IrAsTe(100) slab [P2$_1$3]
functional: r2SCAN+rVV10
VBM depth below vacuum: 5.08 eV

MgAl2GeN4 [Pmn21], (010) surface
functional: r2SCAN meta-GGA
VBM depth below vacuum: 4.91 eV

ZrPb$_6$O$_8$(001) slab [I4/mmm]
functional: r2SCAN meta-GGA
VBM depth below vacuum: 4.46 eV

Hg2WO4 [P21/c], (102) surface
functional: r2SCAN meta-GGA
VBM depth below vacuum: 6.73 eV

Tl2PdAs4Se8 [C2/c], (100) surface
functional: r2SCAN+rVV10
VBM depth below vacuum: 4.82 eV

TaBP$_2$O$_9$(100) slab [I$\bar{4}$c2]
functional: r2SCAN meta-GGA
VBM depth below vacuum: 8.93 eV

cinnabar HgTe(10$\bar{1}$0) slab [P3$_1$21]
functional: r2SCAN meta-GGA
VBM depth below vacuum: 5.21 eV
measured: HgTe (F-43m): ionisation energy = 5.5 eV (photoelectric threshold)

LaPbTlSi$_3$O$_9$(010) slab [P$\bar{1}$]
functional: r2SCAN meta-GGA
VBM depth below vacuum: 5.97 eV

Ag$_4$Li$_2$Te$_3$(01$\bar{1}$1) slab [P$\bar{3}$m1]
functional: r2SCAN+D4
VBM depth below vacuum: 4.59 eV

Nb$_2$AlNa$_3$O$_6$(0001) slab [R$\bar{3}$m]
functional: r2SCAN meta-GGA
VBM depth below vacuum: 2.76 eV

ZnCl$_2$(110) slab [Ibam]
functional: r2SCAN+rVV10
VBM depth below vacuum: 8.04 eV

Tb4FeCr3O12 [P2/m], (013) surface plane
functional: r2SCAN+rVV10
remark: 4f levels left out
VBM depth below vacuum: 3.59 eV

In2TiS5 [C2/m], (131) surface
functional: r2SCAN+rVV10
VBM depth below vacuum: 6.58 eV

La2Si2As2P3H [P21], (102) surface
functional: r2SCAN meta-GGA
VBM depth below vacuum: 4.40 eV

Be$_2$SiO$_4$(21$\bar{3}$1) slab [R$\bar{3}$]
functional: r2SCAN meta-GGA
VBM depth below vacuum: 7.73 eV

AgSrAs(10$\bar{1}$2) slab [P6$_3$/mmc]
functional: r2SCAN+rVV10
VBM depth below vacuum: 3.39 eV

GaP(100) slab [P4$_2$/mnm]
functional: r2SCAN meta-GGA
VBM depth below vacuum: 5.62 eV
measured: GaP (F-43m): ionisation energy = 5.65 eV ((100) face, cleaned and annealed surface, UV photoemission)

VCu$_3$Te$_4$(001) slab [I$\bar{4}$c2]
functional: r2SCAN meta-GGA
VBM depth below vacuum: 4.61 eV

La2RhIrO6 [C2/m], (310) surface
functional: r2SCAN meta-GGA
VBM depth below vacuum: 2.63 eV

Ga$_2$MgSiAs$_4$(102) slab [I$\bar{4}$2m]
functional: r2SCAN+rVV10
VBM depth below vacuum: 5.32 eV

V2S5 [Fdd2], (100) surface
functional: r2SCAN meta-GGA
VBM depth below vacuum: 6.54 eV

Ti$_3$Tb$_4$O$_{12}$(010) slab [P$\bar{1}$]
functional: r2SCAN meta-GGA
remark: 4f levels left out
VBM depth below vacuum: 5.75 eV

LiSi$_2$As$_3$(010) slab [Cmc2$_1$]
functional: r2SCAN+rVV10
VBM depth below vacuum: 5.10 eV

Ga$_3$Co$_3$O$_8$(01$\bar{1}$2) slab [R$\bar{3}$m]
functional: r2SCAN meta-GGA
VBM depth below vacuum: 5.40 eV